Computed values

At the DFT-r2SCAN level, strontium metaborate (space group Cccm) (in the CaB2O4 lattice) (remark: without LO-TO splitting) shows a top zone-centre optical mode of 1271 1/cm.
According to DFT-r2SCAN, MgZr3Pt2PdAl2 (space group Amm2) has a mean atomic volume of 18.1 Å^3/atom.
According to DFT (LDA), ScHfN2 (space group P63/mmc) has a mean atomic volume of 11.1 Å^3/atom.
At the WC level, Bi2V2ZrSc (space group I4mm) shows a DOS near E_F (about ±0.2 eV) of 0.768 states/eV per atom.
At the HSE06+BSE level, SrHSCl (space group P63mc) shows a lowest direct exciton binding energy of 1.236 eV and a BSE refractive index at 589 nm of 1.885.
According to DFT-r2SCAN, ScRbC2S4O2 (space group P-1) (remark: doubtful) has an electron band mass of 1.10 m0.
According to DFT-PBEsol, Zn5HgCdTe7 (space group R3m) has a directionally averaged hole effective mass (harmonic mean) of 0.173 m0.
According to DFT-r2SCAN, IrMoTi2 (space group Fm-3m) has a mean atomic volume of 15.1 Å^3/atom.
According to DFT-PBEsol, Ag2CuCoSr4N2 (space group I4/mmm) has a mean atomic volume of 20.7 Å^3/atom.
According to B3LYP, ordered Cd0.5Zn0.5Se0.5Te0.5 (space group P3m1) (-3% biaxial strain parallel to (0001)) has a computed bandgap of 1.14 eV.
According to DFT-r2SCAN, Gd2BiO2 (space group I4/mmm) has a net spin moment of 2.80 μ_B/atom.
At the DFT (LDA) level, PbCdSeTe (space group P3m1) shows an electron band mass of 0.21 m0.
At the N12 level, NH4At (space group Imm2) (-1% biaxial strain parallel to (001)) shows a computed bandgap of 3.10 eV.
At the HISS level, PbAu3Sr2 (space group R-3m) (remark: without LO-TO splitting) shows a top zone-centre optical mode of 133 1/cm.
At the r2SCAN-L level, ordered In0.4Ga0.6P0.8As0.2 (space group R3m) shows a mean atomic volume of 23.0 Å^3/atom.
At the DFT-r2SCAN level, Pb3Sn3S2Se4 (space group P-3m1) (+2.25% uniaxial strain along [1-100]) shows a cell parameter a of 4.330 Å, a length of lattice vector c of 20.73 Å, a density of 6.791 g/cm^3, an average nearest-neighbour interatomic distance of 2.999 Å, a minimum first-shell coordination distance d_min of Pb of 2.985 Å and a maximum first-shell bond length around lead of 3.091 Å.
At the MACE-MPA-0 (machine-learned potential) level, TiV4AlC2 (space group P-6m2) (remark: without LO-TO splitting) shows a top zone-centre optical mode of 594 1/cm.
According to DFT-HSE06, SnCuAsTe (space group R3m) (remark: without LO-TO splitting) has a top zone-centre optical mode of 224 1/cm.
At the DFT (LDA) level, SnLa2SrO6 (space group R3) (under an applied pressure of 4 GPa) shows a computed E_g^dir of 3.986 eV.
At the DFT-PBEsol level, Zn2MgSSe2 (space group I-4m2) shows a Debye temperature from elastic wave velocities of 274.9 K.
At the SevenNet-0 (machine-learned potential) level, Al3GaTlAs5 (space group Imm2) shows a mean atomic volume of 25.5 Å^3/atom.
At the DFT-r2SCAN level, ordered CsK1.5Na0.5H2F (space group C2) (+1% biaxial strain parallel to (001)) shows an energy difference ΔE with respect to the unstrained lattice of 0.441 meV per atom and a mean in-plane stress σ_∥ (positive = tensile) of 0.296 GPa.
At the vdW-DF level, RhYLiAs (space group F-43m) shows a mean atomic volume of 17.6 Å^3/atom.
According to SevenNet-l3i5 (machine-learned potential), Rb3SO4F (space group P-43m) (remark: without LO-TO splitting) has a top zone-centre optical mode of 1026 1/cm.
According to PET-OMat-S (machine-learned potential), Cu2Ca2Ge2C (space group C2/m) has a ΔE_f of -0.12 eV/atom.
At the DFT-HSE06 level, Mg2SiS4 (space group Fd-3m) shows a computed E_g^dir of 2.239 eV.
According to DFT-r2SCAN, TaLi2CsS4 (space group I-42m) has an electron band mass of 1.41 m0.
According to PET-OMat-S (machine-learned potential), MoNiGa (space group Imma) has a Hill-averaged shear modulus G_H of 103.3 GPa, a Young's modulus E in the Hill approximation of 264.5 GPa, a Voigt-Reuss-Hill Poisson ratio ν_VRH of 0.280, a polycrystalline longitudinal sound velocity of 6.008 km/s, a polycrystalline transverse sound velocity of 3.322 km/s and a Debye temperature from elastic wave velocities of 465.5 K.
According to DFT-r2SCAN, HfV2O4 (space group Imma) (remark: without LO-TO splitting) has a top zone-centre optical mode of 690 1/cm.
At the DD-r2SCANH level, AgK2SbO4 (space group I-4) shows a computed E_g^dir of 3.863 eV.
According to DFT-HSE06, ZnMn3C (space group Pm-3m) has a mean atomic volume of 13.5 Å^3/atom.
At the DSH level, YNaAs2O7 (space group C2) (ε_[100] = -1%, uniaxial) shows a computed E_g^dir of 8.223 eV.